Calculations on a Cd substitutional on In (Cd_In) in alpha′-Ag3In (Pm-3m, #221) (1 in 8) with GGA-PBEsol yield a substitution energy of -0.07 eV.

With PBE+D3(BJ), we obtain for LiBiSb7InTe14 (Pm) a mean interatomic distance between bismuth and its 6 nearest neighbouring atoms of 3.134 Å and a mean interatomic distance between antimony and its 6 nearest neighbouring atoms of 3.083 Å.